DFT results

compound  symmetry  theory  result
Ni2CoTeO6  R3  r2SCAN+U  electron effective mass 0.42 m_e
CdInCrO$_4$ (cadmium indium chromium oxide)  Imma  r2SCAN+U  magnetic moment 0.0 μB/atom
titanite-type NaTiO(PO$_4$)  -  r²SCAN  hole mass (at 15° from c) 3.1 m_e; hole mass (at 15° from the normal to the bc plane) 5.4 m_e; hole mass (along b) 7.8 m_e
Zr$_2$RuPt$_5$ intermetallic  Pbam  r²SCAN  mean Bader charge (Zr) 1.89 e; mean Bader charge (Ru) -0.22 e; mean Bader charge (Pt) -0.71 e
TiTe (titanium monotelluride)  P4/nmm  r2SCAN+rVV10  formation energy -0.8 eV/atom
Co$_5$B$_2$P  I4/mcm  r²SCAN  absorption of a small sphere in water (400 to 700 nm) 16 μm²/μm³; absorption of a small sphere in water (700 to 1350 nm) 4.7 μm²/μm³
Si(PO4)(OH)  C2/c  r²SCAN  field gradient Vzz (P) 1.56 ×10²¹ V/m²; field gradient's asymmetry (P) 0.62
Na$_3$NiSiO$_4$(CO$_3$)  P2$_1$/m  r2SCAN+U  energy above hull 40 meV/atom; density 3.19 g/cm³
ordered W$_{0.5}$Mo$_{0.5}$  Imma  r²SCAN  interband ε2 (0.5 eV) 29; interband ε2 (0.75 eV) 27; interband ε2 (1 eV) 21; interband ε2 (1.25 eV) 19; interband ε2 (1.5 eV) 20; interband ε2 (2 eV) 28
CrFe$_5$ intermetallic  Cmmm  r²SCAN  mean interband ε2 from 800 to 2500 nm 47
Na4CrV3O8  C2/m  r2SCAN+U  hole mass (at 8° from a) 1.8 m_e; hole mass (along b) 4.9 m_e; hole mass (at 8° from the normal to the ab plane) 12 m_e
KHg$_2$RhF$_8$ (potassium mercury rhodium fluoride)  P2/m  r²SCAN  formation energy -1.9 eV/atom